Calculated properties

m-HfO2(010) with TiN(001) top and bottom electrodes, mean line of the regular N atoms inside the electrode in a stack by r2SCAN ΔSCF (remark: one small model of the interface; the stack has a lower, rebuilt form) -> core-level N 1s binding energy (from the Fermi level, calibrated to one measured line) 397.03 eV
amorphous InGaZnO4 with a low mass density of 5.24 g cm⁻³, Zn atom (neighbours O at 1.90, 1.98, 1.99 and 2.20 Å; nearest metal Zn at 3.06 Å; 2.6 Å from the defect) at interstitial H (charge +1; as a hydroxyl; nearest metals Zn at 2.6 Å, In at 2.6 Å, In at 2.7 Å, Zn at 2.9 Å and Zn at 3.1 Å) by r²SCAN (remark: such values missed their lab check; a learned potential made the glass) -> quadrupole coupling C_Q of ⁶⁷Zn 28.5 MHz, field-gradient asymmetry η 0.06
the gas-phase dissociation SiOF(OH)⁺ → SiO(OH)⁺ + F by ωB97M-V//ωB97X-D3(BJ) (remark: not checked against measurements) -> dissociation energy at 0 K 4.50 eV
AlN, point defect As_N, in its lowest form at each charge by HSE (remark: not checked against measurements) -> relaxation volume (charge 0) 17.7 Å³, slope of the formation energy with tensile biaxial strain in the (001) plane (charge 0) -347 meV/%, slope of the formation energy with tensile strain under uniaxial stress along [100] (charge 0) -123 meV/%
rhombohedral InSe, point defect Al_i by HSE (remark: a lower state may be missing; a further charge may be stable; a charge may not be stable; the guest may have taken a host atom's site; this method missed its lab check) -> highest stable charge 1 e
amorphous SiO_x network with stoichiometry x = 1.5 (represented by Si44O66), one H2 molecule, at one cell's bottleneck, in a ring of 8 Si and 7 O atoms, centred 1.86 Å from the nearest atom of the undisturbed glass, closest contact H to O 2.23 Å, at the transition state by r2SCAN+rVV10 (remark: the glass is a bond-switching model) -> Bader charge of the molecule 0.00 e, bond length in the molecule 0.738 Å, largest displacement of an atom of the glass 0.53 Å, strain energy of the glass 0.34 eV
bare α-Al2O3(0001), surface Al atom (bonded to 5 O; 1.6 Å below the adsorbate-free surface's top heavy atom) beside reacted MoF6 (split into F4Mo (on Al and O) and 2 × F (on Al)), coverage 0.73 per nm² by r2SCAN ΔSCF on r2SCAN+rVV10 geometries (remark: its lab check passed, but had no case like this; its calibration, in a metal, may not carry over; other products may be lower) -> core-level Al 2p3/2 binding energy (from the vacuum level of the adsorbate-free surface, calibrated to one measured line) 79.47 eV
Co(0001) slab with a NH3 adsorbate layer, 0.85 nm² cell by rev-vdW-DF2 -> work function (1.2 per nm²) 4.18 eV, mean Bader charge per adsorbate (1.2 per nm²) 0.10 e, work function (2.4 per nm²) 3.43 eV, mean Bader charge per adsorbate (2.4 per nm²) 0.07 e, work function (3.5 per nm²) 2.92 eV, mean Bader charge per adsorbate (3.5 per nm²) 0.04 e